Task: estimate the r²SCAN result for a pair of substitutional magnesium (replacing copper) and interstitial oxygen atoms in Cu [Fm-3m, No. 225] (supercell with 108 lattice sites).
Answer: d(Mg–O) in the lowest-energy structure found 1.90 Å

Task: estimate the PBE0-D3(BJ) result for gaseous Mg(OEt)2.
Answer: Mg-O bond length (central atom to ligand) 1.758 Å, q_IAO of the central Mg 1.75 e and Q_Bader of the central Mg 1.77 e

Task: estimate the PBE0-D3(BJ) result for gaseous Mg(OtBu)2.
Answer: Mg-O bond length (central atom to ligand) 1.758 Å, q_IAO of the central Mg 1.75 e and Q_Bader of the central Mg 1.77 e

Task: estimate the ωB97X-D3(BJ) result for gaseous Mg(thd)⁺ (singlet, cation of: (2,2,6,6-tetramethyl-3,5-heptanedionato)magnesium).
Answer: magnesium–oxygen distance (centre to ligand) 1.843 Å and ∠O–Mg–O 103 °

Task: estimate the PBE0-D3(BJ) result for gaseous Mg(dmae)2 (dmae: 2-dimethylaminoethoxo).
Answer: Mg-O bond length (central atom to ligand) 1.881 Å, Mg-N bond length (central atom to ligand) 2.178 Å, q_IAO of the central Mg 1.64 e and Q_Bader of the central Mg 1.73 e